Computed values

crystal & space group & system & theory & remark & result \\
\hline
quartz (SiO$_2$) & P3$_2$21 & S$_\text{O}$–Zr$_\text{Si}$ complex, spin-polarized, total moment 0 μB at charge state +2 and 1 μB at charge state +1, not the lowest-energy structure but a metastable one at charge state +2 & HISS & it has rearranged away from the named sites; a lower electronic state was found; one vibration describes it poorly; such values missed their lab check & Huang–Rhys factor for lattice relaxation after the charge-state change +1 → +2, evaluated in charge state +2 55; effective vibrational quantum ħΩ at charge +2 along the generalized coordinate Q between charge states +2 and +1 41 meV; Huang–Rhys factor for lattice relaxation after the charge-state change +2 → +1, evaluated in charge state +1 180; effective vibrational quantum ħΩ at charge +1 along the generalized coordinate Q between charge states +2 and +1 21 meV; 0 K emission peak width (FWHM) for capture of a CBM electron by the +2 charge state 0.79 eV \\
borosilicate glass with four B to 15 Si (modelled as Si30B8O72) & - & reaction B-O + HCl → B-Cl + H-O of one molecule with one B-O bond, at one 1.37 Å bond picked for a low product, with the attacked B bonded to 3 O, and the leaving O to 2 B at an angle of 130° to the bond & r2SCAN on r2SCAN+rVV10 geometries & barely checked against measurements; the glass is a bond-switching model; probably about 0.2 eV too low, to judge by coupled cluster on molecules & energy of the activated complex relative to the free gas and the bare glass 0.79 eV; barrier to reaction from the molecule's energetically most favourable state beside the bond 1.00 eV \\
monoclinic HfO$_2$ & P2$_1$/c & S$_\text{O}$–Sn$_\text{Hf}$ complex, charge -1, spin 1/2, on the O site with 3 Hf at a mean 2.08 Å, about C1 symmetry, nucleus: O with 3 Hf at 2.09 to 2.24 Å and 1 Sn at 2.13 Å, 2.13 Å from the atom with the most spin & hybrid DFT (HSE06) & this charge is never the stable one & isotropic hyperfine parameter a for ¹⁷O -86.7 MHz; anisotropic ¹⁷O hyperfine coupling constant b (A∥ = a + 2b) -8.99 MHz; ¹⁷O quadrupole coupling constant -1.99 MHz; asymmetry parameter η 0.24; Voronoi atomic spin population ρ 0.070 electrons; s-projected spin magnetization within the atom's PAW sphere 0.009 electrons \\
SiH$_3$Cl* dissociation to SiH$_2$Cl* and H* on the Ni/Si-terminated NiSi(111) surface at a preadsorbed PF$_3$ coverage of 2.6 nm⁻² & - & slab area 1.16 × 10⁻¹⁴ cm² per cell & harmonic transition-state theory on RPBE//rev-vdW-DF2 & an adsorbed state may be short-lived; the reactant is unbound in this method, so this means little & log10 k$_{fwd}$ (s⁻¹) at 200 °C 5.8; log10 k$_{fwd}$ (s⁻¹) at 300 °C 6.9; log10 k$_{fwd}$ (s⁻¹) at 400 °C 7.7 \\
clean gold (111) surface & - & ordered monolayer of the sulfonic acid C10H5F17O3S (R-SO3H → RSO3* + ½ H2, R = 1H,1H,2H,2H-perfluorodecyl), areal density 2.29 nm⁻², 1-molecule supercell & optB88-vdW on rev-vdW-DF2 geometries & not checked against measurements; without the herringbone reconstruction & ΔE$_{rxn}$ per molecule (vs uncoated surface + gas, negative if favourable) -1.10 eV \\
Ruddlesden–Popper (RP) compound Sr$_4$Zr$_3$O$_{10}$ & - & P21/c film, (001) orientation, biaxial strain of +2%, a ≤ b along the ideal Ruddlesden-Popper axes & DFT (PBEsol) & the same calculation in PBEsol on the r2SCAN+rVV10 structure missed its lab check; the Ruddlesden-Popper cell can't hold tilts that may lower it & electronic dielectric constant along a 4.45; high-frequency relative permittivity ε$_∞$ in the b direction 4.45; optical dielectric constant along the c axis 4.40 \\
otherwise clean AlN(10$\bar{1}$0) surface & - & reaction Al(CH3)2* → AlCH3* + CH3* (decomposition of an adsorbed fragment; the group's CH3 moves to a surface Al atom that is three or more bonds from its site, and its Al atom bonds to a surface N atom that is two bonds from its site) at two bonded surface atoms (Al-H and N-Al(CH3)2), simulation box cross-sectional area: 1.23 nm2 & transition-state theory on r2SCAN+rVV10 & this method missed its lab check on barriers & log10 of the first-order rate constant for barrier crossing in 1/s at 1100 °C 11.8; log10 of the first-order rate constant for barrier crossing in 1/s at 1350 °C 11.9; log10 of the first-order rate constant for barrier crossing in 1/s at 1600 °C 12.0 \\
the gas-phase protolysis MoO2F2 + CH3CH(CH3)OH → MoO2(CH3CH(CH3)O)F + HF & - & - & PBE0-D3(BJ)//ωB97X-D3(BJ) & the same calculation in ωB97M-V missed its lab check on transition metals' reaction enthalpies & ΔH$_r$(T = 298 K) -6.1 kJ/mol \\
excess argon atom in a-Ti$_{35}$Si$_{22}$N$_{43}$ & - & in one cell, at the highest saddle of the easiest endless path, with nearby atoms Ti 2.49, N 2.51, Ti 2.52, N 2.56, Si 2.56, Si 2.63, N 2.68, N 2.68, N 2.78, Ti 3.00 Å away, without zero-point energy & DFT (r2SCAN) & not checked against measurements; for H in metallic glasses such barriers are mostly above the measured ones; a learned potential made the glass & activation energy of permeation per atom, from Ar gas 7.53 eV \\
the aqueous conversion of [Ge(H2PO4)2(OH)3]⁻ (trigonal bipyramidal, singlet, ligand bound by 2 phosphoryl O, protonated at phosphoryl O ×4) to [Ge(HPO4)(H2PO4)(OH)2]⁻ (tetrahedral, singlet, ligand bound by 2 phosphoryl O, protonated at phosphoryl O ×3) & - & balanced by liquid water; ligand, in any protonation state: phosphate & PBE0-D3(BJ)/SMD//B3LYP-D4 with no outer waters & not checked against measurements & standard Gibbs energy change at 25 °C -14.0 kJ/mol \\
the reaction Si2H6* → SiH3SiH2* + H* on Mo(110) precovered with 7.1 F per nm² & - & 1.12 nm² cell & rev-vdW-DF2 & this method missed its lab check on clean surfaces' barriers; the layer rearranges into a higher form than its reference, and a lower one may exist & E$_{TS}$ − E(gas-phase reactant) -3.39 eV \\
first transition state in the aqueous cleavage of the Si-N bond of Si(OH)$_3$-NHSiH$_3$ (a cluster model of silicon nitride) by water & - & 2 further explicit waters, in pure water, associative path; at this point: Si-O forms and 2 H transfers & B3LYP-D4/C-PCM & - & r(Si–N_leaving) 1.960 Å; imaginary-mode frequency ν$_i$ (magnitude) 1042 cm-1; interatomic distance r(Si-O) for the developing bond 1.941 Å; ∠(forming bond, bond to LG) 177 ° \\
a-GaZnO (Ga:Zn = 5:1) & - & Ga atom (bonded to 4 O; 3.86 Å from the defect) at interstitial H (charge +1; as a hydroxyl; nearest metals Ga at 2.3 Å, Ga at 2.4 Å, Ga at 2.5 Å, Ga at 2.6 Å and Ga at 3.4 Å) & HSE06 on r2SCAN geometries & such values missed their lab check; a learned potential made the glass; includes a lasting rearrangement of the glass & ⁷¹Ga quadrupolar coupling constant C_Q 22.3 MHz \\
H_i in a-In-Sn-Zn-O (In:Sn:Zn = 4:1:1) & - & simulation cell of 150 atoms, sample ID 1, Fermi level at the conduction band bottom, energies vs. ½H$_2$ & DD-PBE0 & a learned potential made the glass; not checked against measurements & ΔE$_f$ of the most stable configuration among the sites, q = +1 -1.14 eV; formation energy E$_f$ at the most favorable site for charge -1, with the -1 state restricted to the hydride 0.66 eV \\
individual tin adatom on the surface of monolayer 1T-SnS$_2$ & - & - & transition-state theory on HSE06//r2SCAN+rVV10 with r2SCAN+rVV10's prefactor & the same calculation in r2SCAN+rVV10 missed its lab check on barriers; the program warned about an electronic state; may depend on the cell and k-mesh & hopping rate per path in the easiest direction at 25 °C 2.3e+08 s⁻¹; hopping rate per path in the easiest direction at 100 °C 1.6e+09 s⁻¹; hopping rate per path in the easiest direction at 250 °C 1.4e+10 s⁻¹; hopping rate per path in the easiest direction at 400 °C 4.5e+10 s⁻¹ \\
a-InGaO (In:Ga = 1:1) & - & O atom (bonded to 2 In and 1 Ga; 3.64 Å from the defect) at interstitial H (charge +1; as a hydroxyl; nearest metals Ga at 2.4 Å, Ga at 2.5 Å, In at 2.6 Å, In at 2.6 Å and In at 2.7 Å) & LAK on r2SCAN geometries & such values missed their lab check; a learned potential made the glass; the sign means little, as η is near 1 & electric quadrupole coupling constant C_Q of the O-17 nucleus 3.40 MHz \\
formation of IrH(CH3O)Cl3 from IrCl3 and CH3OH by gas-phase oxidative addition & - & - & ωB97X-D3(BJ) & - & Ir partial charge in the first reactant (Hirshfeld scheme) 0.28 e; d(O–H) of the reacting bond in the second reactant 0.96 Å; Mayer bond order of the reacting O-H bond in the second reactant 0.98; oxygen partial charge in reactant 2 (Hirshfeld scheme) -0.26 e \\
Ru2Al3 & I4/mmm & randomly placed Ru atoms on Al sites, 12.0 per 100 lattice sites, or 20% of the Al sites, begun with parallel moments & DFT (PBEsol) & a cell changed shape, which a film might not allow & theoretical density 8.06 g/cm^3; relative volume difference from the pristine crystal with the same number of sites (uncertain by 0.5 percentage points or more) 0.2 % \\
NH$_2$/NH-terminated β-Si$_3$N$_4$(0001) (6.0 NH$_2$ nm⁻², 6.0 NH nm⁻²) & - & band of the symmetric N-H stretch of NH2 bonded to Si (one mode per cell) at the reacting site after the step N-H* + HfCl4 → N-HfCl3* + HCl, computational cell 1.5 nm² in area & r2SCAN+rVV10 & the product may have lower forms & bond length averaged over the stretching bonds 1.008 Å; longitudinal Cartesian force constant between the bonded atoms 43.0 eV/Å² \\
wurtzite GaN & P63mc & Fe on Ga's site next to interstitial F, net spin 3 μB at charge +1 and 4 μB at charge 0, in a metastable form at charge 0 & DFT (r2SCAN) & the same atoms are lower as another defect; may be a broken-symmetry spin state; the pair isn't bound at some charges; such values missed their lab check & effective vibrational quantum ħΩ at charge +1 along the generalized coordinate Q between charge states +1 and 0 21 meV; Franck–Condon energy E$_{FC}$ in final charge state 0, from the ground-state geometry of initial charge state +1 0.62 eV; Huang–Rhys factor for lattice relaxation after the charge-state change +1 → 0, evaluated in charge state 0 25; effective vibrational quantum ħΩ at charge 0 along the generalized coordinate Q between charge states +1 and 0 21 meV; 0 K emission peak width (FWHM) for capture of a CBM electron by the +1 charge state 0.36 eV \\
α-Al$_2$O$_3$ & - & Ca$_\text{Al}$–N$_\text{O}$ complex, charge -1, spin 1/2, about C1 symmetry, nucleus: Al with 5 O at 1.87 to 1.99 Å and 1 N at 1.90 Å, 1.9 Å from the atom with the most spin & r2SCAN on HSE06 geometries & the isotropic part lacks core polarization & isotropic hyperfine parameter a for ²⁷Al -31.8 MHz; ²⁷Al dipolar hyperfine coupling b (A$_∥$ = a$_{iso}$ + 2b) 0.97 MHz \\
BeO & P6$_3$mc & WZ, [0001] tension, other σ$_{ij}$ = 0 & DFT (r2SCAN) & - & ε$_{trans}$ (⊥ load, ⊥ [2$\bar{1}$$\bar{1}$0]) at ε$_{axial}$ = +1% -0.1 %; ε$_{trans}$ (⊥ load, ⊥ [2$\bar{1}$$\bar{1}$0]) at ε$_{axial}$ = +2.5% -0.3 %; ε$_{trans}$ (⊥ load, ⊥ [2$\bar{1}$$\bar{1}$0]) at ε$_{axial}$ = +5% -0.6 %; ε$_{trans}$ (⊥ load, ⊥ [2$\bar{1}$$\bar{1}$0]) at ε$_{axial}$ = +7.5% -0.8 %; ε$_{trans}$ (⊥ load, ⊥ [2$\bar{1}$$\bar{1}$0]) at ε$_{axial}$ = +8.8% -0.8 %; ε$_{trans}$ (⊥ load, ⊥ [2$\bar{1}$$\bar{1}$0]) at ε$_{axial}$ = +10% -0.9 % \\
an N vacancy near the interface of Al2SiO5 on GaN(0001) & - & 1.5 Å into the GaN from interface 1, the Ga face, (0001), of GaN against Al2SiO5 & DFT (r2SCAN) & one site in one model; a metastable level in HSE06; the defect moves or rebonds away from this site; includes a wider rearrangement of the stack; the same calculation in HSE06 missed its lab check & defect transition level (+3/+2) above E$_V$ of GaN 2.05 eV; defect transition level (+2/+1) above E$_V$ of GaN 1.55 eV \\
reaction Ru(Me-amd)2(CO)2* → Ru(Me-amd)2(CO)* + CO* on Ru/Si-terminated CsCl-type RuSi(110) & - & Me-amd: N,N'-dimethylacetamidinate & rev-vdW-DF2 & this method puts whole depositions too far uphill & reaction energy at infinite separation of the adsorbed species -2.53 eV \\